DFT results

1. BaPbO3 in R-3: r2SCAN average electronic part of the relative permittivity 4.477, directionally averaged long-wavelength refractive index 2.116
2. Rb2AuCuSe2 in C2/m, +1% uniaxial strain along [100]: r2SCAN+D3(BJ) average electronic part of the relative permittivity 4.428, directionally averaged long-wavelength refractive index 2.104
3. NaBC in P6_3/mmc, -1.5% biaxial strain in the (0001) plane: r2SCAN (remark: doubtful) average electronic part of the relative permittivity 7.690, directionally averaged long-wavelength refractive index 2.773
4. CaZn3SeTe3 in R3m, +1.6% biaxial strain in the (0001) plane: r2SCAN+D3(BJ)-ATM average electronic part of the relative permittivity 6.572, directionally averaged long-wavelength refractive index 2.564